formula & case & theory & remark & result \\
\hline
clean (100) surface of TiN & surface Ti atom (bonded to 5 N, and to Cl of the adsorbate; 0.1 Å below the adsorbate-free surface's top heavy atom) beside the adsorbed product of the step AlMe2Cl → AlMeCl* + Me*, coverage = 0.86/nm2 & r2SCAN ΔSCF on r2SCAN+rVV10 geometries & its lab check passed, but had no case like this; the program warned about the relaxation's electronic state; the product may have lower forms & Ti 2p3/2 CLS relative to the substrate component 0.14 eV; initial-state contribution to the Ti 2p3/2 core-level shift relative to the substrate peak 0.26 eV; final-state (screening) contribution to the Ti 2p3/2 binding energy shift from the substrate line -0.12 eV \\
clean rutile TiO2(110) & surface Ti atom (bonded to 5 O, and to Cl of the adsorbate; 1.0 Å below the adsorbate-free surface's top heavy atom) beside reacted SiMe3Cl (split into C3H9Si (on O) and Cl (on Ti)), coverage = 0.87/nm2 & HSE06 ΔSCF on r2SCAN+rVV10 geometries & its lab check passed, but had no case like this; other products may be lower; less sure, as electrons probably drifted into a level that the hole pulls down; less sure for a transition metal in a compound & Ti 2p3/2 CLS relative to the substrate component 0.17 eV \\
clean (001)-oriented C54 TiSi2 surface & surface Ti atom (bonded to 6 Si, and to O of the adsorbate; level with the adsorbate-free surface's top heavy atom) beside reacted SOCl2 (split into S (on Si and Ti), O (on Si and Ti) and 2 × Cl (on Ti)), coverage = 0.64/nm2 & PBEsol ΔSCF on r2SCAN+rVV10 geometries & its lab check passed, but had no case like this; the thin slab distorts; the surface is metastable, as it has a lower form; other products may be lower & Ti 2p3/2 CLS relative to the substrate component 0.78 eV \\
adsorbate-free Ag (111) facet & Ti atom (in Cl3Ti; bonded to 3 Cl, and to 3 Ag of the surface) of the adsorbed product of the step TiCl4 → TiCl3* + Cl*, coverage = 0.87/nm2 & PBEsol ΔSCF on r2SCAN+rVV10 geometries & not checked against measurements; the product may have lower forms; less sure for a transition metal in a compound & shift in Ti 2p3/2 core ionisation energy (binding energy plus adsorbate-free surface work function) relative to titanium attached to 4 Cl in TiCl4 gas -4.73 eV \\
pristine NiSi(010) in the Pnma setting with b as the smallest lattice parameter & Ti atom (in Br3Ti; bonded to 3 Br, and to 3 Ni and Si of the surface) of reacted TiBr4 (split into Br3Ti (on Ni and Si) and Br (on Si)), coverage = 0.89/nm2 & r2SCAN ΔSCF on r2SCAN+rVV10 geometries & not checked against measurements; the thin slab distorts; the surface is metastable, as it has a lower form; other products may be lower; less sure for a transition metal in a compound & shift in Ti 2p3/2 core ionisation energy (binding energy plus adsorbate-free surface work function) relative to titanium attached to 4 Br in TiBr4 gas -4.58 eV; titanium 2p3/2 chemical shift (initial-state part, relative to titanium bonded to 4 Br in TiBr4 vapour, after adding the work function of the surface without adsorbates) -1.42 eV; final-state (FS) term of the Ti 2p3/2 CLS (ref. Ti bound to 4 Br in TiBr4 gas, adsorbate-free surface WF added) -3.16 eV \\